compound & space group & functional & electron density of states mass [m_e] & effective density of conduction states at 300 K [per cm³] & distance to the next conduction band [eV] & hole mass [m_e] & hole density of states mass [m_e] & effective density of valence states at 300 K [per cm³] \\
\hline
CsRb5Br6 & C2/m & r2SCAN+rVV10 & 0.38 & 5.9e+18 & 1.64 & 3.6 & 7.0 & 4.6e+20 \\
ReO3-type calcium hexafluorozirconate & - & r²SCAN & 13 & 1.2e+21 & 0.00 & 5.6 & 21 & 2.4e+21 \\
C11H16N4O5 & P21 & r2SCAN+rVV10 & 8.9 & 6.7e+20 & 0.00 & 4.1 & 8.6 & 6.3e+20 \\
C28H32N2O4S4 & P-1 & r2SCAN+rVV10 & 15 & 1.5e+21 & 0.00 & 19 & 12 & 1.1e+21 \\